- a-SiO2 (normal density, bond-switching model), one HCl molecule, at one cell's bottleneck, in a ring of 7 Si and 7 O atoms, centred 2.27 Å from the nearest atom of the undisturbed glass, closest contact H to O 1.92 Å, at the transition state: r²SCAN+rVV10 (remark: the glass is a bond-switching model; the top is approximate, as no saddle converged) highest harmonic vibrational wavenumber of the guest in the rigid glass 2840 1/cm, harmonic vibrational frequency of the guest's 2nd highest mode with the glass atoms frozen 480 1/cm, 3rd largest harmonic wavenumber of the guest species with the host immobilized 430 1/cm, 4th highest guest harmonic frequency in the frozen-host approximation 250 1/cm, 5th highest guest harmonic frequency in the frozen-host approximation 210 1/cm
- amorphous TiO2, one N2 molecule, at one cell's lowest site, centred 2.51 Å from the nearest atom of the undisturbed glass, closest contact N to O 2.66 Å, at rest: r²SCAN+rVV10 (remark: a learned potential made the glass) highest harmonic vibrational wavenumber of the guest in the rigid glass 2480 1/cm, harmonic vibrational frequency of the guest's 2nd highest mode with the glass atoms frozen 220 1/cm, 3rd largest harmonic wavenumber of the guest species with the host immobilized 200 1/cm, 4th highest guest harmonic frequency in the frozen-host approximation 200 1/cm, 5th highest guest harmonic frequency in the frozen-host approximation 170 1/cm, 6th highest guest harmonic frequency in the frozen-host approximation 70 1/cm
- Hf2Si2O5N2 in the amorphous state, one He atom, at one cell's bottleneck, in a ring of 2 Hf, 2 Si, 2 N and 2 O atoms, centred 1.84 Å from the nearest atom of the undisturbed glass, closest contact He to O 2.06 Å, at the transition state: r²SCAN+rVV10 (remark: a learned potential made the glass) highest harmonic vibrational wavenumber of the guest in the rigid glass 810 1/cm, harmonic vibrational frequency of the guest's 2nd highest mode with the glass atoms frozen 610 1/cm
- Na2Si2O5 in the amorphous state, one N2 molecule, at one cell's bottleneck, in a ring of 2 Na, 3 Si and 5 O atoms, centred 1.27 Å from the nearest atom of the undisturbed glass, closest contact N to Na 2.46 Å, at the transition state: r²SCAN+rVV10 (remark: a learned potential made the glass; bonds of the glass change; a lower path may be missing) highest harmonic vibrational wavenumber of the guest in the rigid glass 2480 1/cm, harmonic vibrational frequency of the guest's 2nd highest mode with the glass atoms frozen 300 1/cm, 3rd largest harmonic wavenumber of the guest species with the host immobilized 260 1/cm, 4th highest guest harmonic frequency in the frozen-host approximation 220 1/cm, 5th highest guest harmonic frequency in the frozen-host approximation 180 1/cm
- GeSe in the amorphous state, one H2O molecule, at one cell's lowest site, centred 2.92 Å from the nearest atom of the undisturbed glass, closest contact H to Se 2.56 Å, at rest: r²SCAN+rVV10 (remark: a learned potential made the glass) highest harmonic vibrational wavenumber of the guest in the rigid glass 3700 1/cm, harmonic vibrational frequency of the guest's 2nd highest mode with the glass atoms frozen 3610 1/cm, 3rd largest harmonic wavenumber of the guest species with the host immobilized 1570 1/cm, 4th highest guest harmonic frequency in the frozen-host approximation 430 1/cm, 5th highest guest harmonic frequency in the frozen-host approximation 350 1/cm, 6th highest guest harmonic frequency in the frozen-host approximation 250 1/cm
- La2Si2O7 in the amorphous state, one Ar atom, at one cell's bottleneck, in a ring of 4 La, 1 Si and 5 O atoms, centred 1.68 Å from the nearest atom of the undisturbed glass, closest contact Ar to O 2.60 Å, at the transition state: r²SCAN+rVV10 (remark: a learned potential made the glass; bonds of the glass change; one of the path's saddles is unconfirmed, so the barrier may be too low) highest harmonic vibrational wavenumber of the guest in the rigid glass 270 1/cm, harmonic vibrational frequency of the guest's 2nd highest mode with the glass atoms frozen 180 1/cm
- Zr2Al2O7 in the amorphous state, one N2 molecule, at one cell's bottleneck, centred 1.51 Å from the nearest atom of the undisturbed glass, closest contact N to O 2.17 Å, at the transition state: r²SCAN+rVV10 (remark: a learned potential made the glass; bonds of the glass change; for the intact gas, which may also react with the glass; the gas is partly an ion, which semilocal DFT favours; a lower path may be missing) highest harmonic vibrational wavenumber of the guest in the rigid glass 2300 1/cm, harmonic vibrational frequency of the guest's 2nd highest mode with the glass atoms frozen 470 1/cm, 3rd largest harmonic wavenumber of the guest species with the host immobilized 410 1/cm, 4th highest guest harmonic frequency in the frozen-host approximation 370 1/cm, 5th highest guest harmonic frequency in the frozen-host approximation 340 1/cm
- As2Se3 in the amorphous state, one NO molecule, at one cell's bottleneck, centred 2.4 Å from the nearest atom of the undisturbed glass, closest contact N to Se 2.61 Å, at the transition state: r²SCAN+rVV10 (remark: a learned potential made the glass; the search can miss sites where the gas takes an electron or reacts) highest harmonic vibrational wavenumber of the guest in the rigid glass 1760 1/cm, harmonic vibrational frequency of the guest's 2nd highest mode with the glass atoms frozen 270 1/cm, 3rd largest harmonic wavenumber of the guest species with the host immobilized 230 1/cm, 4th highest guest harmonic frequency in the frozen-host approximation 180 1/cm, 5th highest guest harmonic frequency in the frozen-host approximation 140 1/cm